Computed values

| Formula | Symmetry | Theory | Remark | Electron affinity χ calculated with HSE06 [eV] | Ionisation energy calculated with HSE06 [eV] |
|---|---|---|---|---|---|
| Ruddlesden-Popper CoNdSrO4 (110) | I4mm, tetragonal | HSE06, as a correction to r²SCAN | about 0.6 eV less on a face of like energy; 4f levels left out | 3.74 | 6.65 |